MS-B86bl gives ZrFe₂OsB₂ (space group Cmmm) a mean density of states in a window of roughly ±0.4 eV centred on EF of 0.587 states/eV per atom, a spin polarisation near the Fermi level of -39.67 % and a largest atomic spin magnetic moment of 1.414 μ_B. PET-MAD-S 1.6+D3(BJ) (machine-learned potential) gives a neutral Ge interstitial in Ba₂GeO₂Te₂ (space group P2₁/m) (28-atom cell, μi = μi(pure element)) a formation energy E_f of 2.76 eV. r2SCAN meta-GGA gives Mg₃Au₂In (101) (space group P4/mmm) (9.4 Å thick film) an electron work function of 3.89 eV. PET-MAD-S 1.6 (machine-learned potential) predicts that SrCa₃Ag₈Al₈ (space group I4mm) has a compression modulus of 63 GPa. DFT-LDA gives Ba₅Se₄Te (space group I4/m) (remark: doubtful: it includes the strain energy of another functional's geometry) a formation energy of -2.16 eV/atom. r2SCAN-L gives a neutral Tl-on-Rb antisite defect in RbTl₃I₄ (space group Cmmm) (32-atom cell, μi = μi(pure element)) (remark: doubtful: it includes the strain energy of another functional's geometry) a formation energy E_f of 1.71 eV. r2SCAN meta-GGA predicts that Ru₃Rh₂Co₇ (space group P3m1) has a mean density of states in a window of roughly ±0.4 eV centred on EF of 0.953 states/eV per atom, a spin polarisation near the Fermi level of -29.01 % and a largest atomic spin magnetic moment of 2.052 μ_B. GGA-PBEsol predicts that a neutral Ti monovacancy (site 4 of 4) in Ti₄TaRu₃Al₂ (space group P4mm) (40-atom cell, μi = μi(pure element)) has a formation energy E_f of 1.61 eV.